When Ba2BiScTi2O9 (#65) is calculated with DFT (r2SCAN), the electric field gradient Vzz at Ba is 2.17 ×10²¹ V/m², the asymmetry parameter of the electric field gradient at Ba is 0.56, the abs(CQ) for Ba is 12.4 MHz, the highest zero-field quadrupole resonance frequency of the Ba nuclei is 6.51 MHz, the electric field gradient Vzz at Bi is -3.50 ×10²¹ V/m² and the asymmetry parameter of the electric field gradient at Bi is 0.03.
We ran DFT (r2SCAN) on Mg2HfZr4 (Cmmm) and found that its electric field gradient Vzz at Mg is -0.83 ×10²¹ V/m², its asymmetry parameter of the electric field gradient at Mg is 0.97, its abs(CQ) for Mg is 3.97 MHz, its highest zero-field quadrupole resonance frequency of the Mg nuclei is 1.06 MHz, its electric field gradient Vzz at Hf is 2.15 ×10²¹ V/m² and its asymmetry parameter of the electric field gradient at Hf is 0.23.
When intermetallic CoNi2Sn4 (#12) is calculated with DFT (r2SCAN), the electric field gradient Vzz at Co is -1.80 ×10²¹ V/m², the asymmetry parameter of the electric field gradient at Co is 0.42, the abs(CQ) for Co is 18.3 MHz, the highest zero-field quadrupole resonance frequency of the Co nuclei is 3.84 MHz, the electric field gradient Vzz at Ni is 2.81 ×10²¹ V/m² and the asymmetry parameter of the electric field gradient at Ni is 0.06.
When cesium magnesium iodide (CsMgI3) (#194) is calculated with r²SCAN+rVV10, the electric field gradient Vzz at Cs is 2.58 ×10²¹ V/m², the asymmetry parameter of the electric field gradient at Cs is 0.00, the abs(CQ) for Cs is 0.214 MHz, the highest zero-field quadrupole resonance frequency of the Cs nuclei is 0.046 MHz, the electric field gradient Vzz at Mg is -0.083 ×10²¹ V/m² and the asymmetry parameter of the electric field gradient at Mg is 0.03.